At the PBEsol on HSE06 geometries level, the As<sub>O</sub> defect in zinc oxide (charge +1, spin 1, about C1 symmetry, nucleus: Zn with 3 O at 1.92 Å and 1 As at 2.47 Å, 2.47 Å from the atom with the most spin) (remark: the isotropic part lacks core polarization) shows a ⁶⁷Zn Fermi contact parameter a of 0.37 MHz and a b(⁶⁷Zn) (hyperfine convention A∥ = a + 2b) of 5.22 MHz.

At the HSE level, the Si<sub>Ga</sub>-Zn<sub>Ga</sub> complex in IGZO [P2/m] (Ga and Zn ordered in rows, charge +1, spin 1/2, about C1 symmetry, nucleus: Zn with 5 O at 1.95 to 2.17 Å, part of the defect, 2.15 Å from the atom with the most spin) (remark: the isotropic part lacks core polarization) shows a ⁶⁷Zn Fermi contact parameter a of -9.70 MHz and a b(⁶⁷Zn) (hyperfine convention A∥ = a + 2b) of 0.25 MHz.